Calculated properties

At the CCSD(T)//ωB97X-D3(BJ) level, Cl⁻ production by DEA to gas-phase InHFCl with InHF as the neutral fragment (remark: not checked against measurements) shows an Eth (thermochemical, 0 K) of 0.38 eV.
At the r²SCAN-D4//ωB97X-D3(BJ) level, electron-attachment-induced dissociation of gaseous PCl into P⁻ and a neutral chlorine atom (remark: not checked against measurements) shows an Eth (thermochemical, 0 K) of 2.74 eV.
At the PBE0-D3(BJ)//ωB97X-D3(BJ) level, Br⁻ production by DEA to gas-phase CFClBr2 with CFClBr as the neutral fragment (remark: not checked against measurements) shows an Eth (thermochemical, 0 K) of -0.84 eV.
At the B2GP-PLYP-D3(BJ)//ωB97X-D3(BJ) level, the gas-phase dissociative ionization e⁻ + RuHF3 → RuHF2 + F⁺ + 2 e⁻ (remark: not checked against measurements; a ground state's spin is unsure) shows an Eth (thermochemical, 0 K) of 20.49 eV.